Simulation summary

| Compound | Theory | ρ_mass [g cm⁻³] | Number density [atoms/nm³] | Mean cation co-ordination number |
|---|---|---|---|---|
| amorphous Si92Y8 oxide | a learned potential | 2.371 | 65.698 | 4.139 |